Calculated properties

At the r2SCAN+U level, orthorhombic LiFeP3O9 (space group #19) shows a cell volume per atom of 11.3 Å³ per atom. At the r²SCAN level, FrK2PtO2 (space group Pnnm) shows an n-type DOS effective mass of 3.8 m₀, a conduction band effective density of states Nc at 300 K of 1.8e+20 cm^-3, a splitting between the lowest CB and the next like-spin CB of 0.00 eV, a ΔE from CBM to opposite-spin CBM of 1.18 eV, a valence-band hole effective mass of 13 m₀ and a valence-band density-of-states effective mass of 12 m₀. At the r2SCAN+SOC level, orthorhombic K3ClF2 (space group #71) shows a magnitude of the valence-band spin splitting of 0.00 meV, a VB spin-splitting coefficient α of 0.00 eV Å, a conduction-band spin splitting Δc of 0.00 meV and a spin-splitting parameter α of the conduction band of 0.00 eV Å. According to r²SCAN, monoclinic platinum tin germanide Pt2SnGe2 (space group #12) has a reflectance (λ = 450 nm) of 50 %, a reflectance (λ = 550 nm) of 52 %, a reflectance (λ = 633 nm) of 53 % and a reflectance (λ = 650 nm) of 54 %. According to r2SCAN+rVV10, orthorhombic francium phosphide Fr2P3 (space group #69) has a number of electrons in occupied 3p states per P atom of 3.8 and a normalized first moment of the occupied P 3p projected density of states about the VBM of -3.37 eV. According to r2SCAN+rVV10, monoclinic In5AtBr4 (space group #12) has a CBM effective mass of 0.35 m₀. According to HSE, BaSrCoO4 (space group P21/m) has a maximum absolute local magnetic moment on Co (atomic-sphere integration) of 3.02 Bohr magnetons and a maximum absolute local magnetic moment on O (atomic-sphere integration) of 0.42 Bohr magnetons. At the r²SCAN level, cubic HfVCr4 intermetallic (space group #216) shows a DOS(EF) of 0.57 per eV per atom.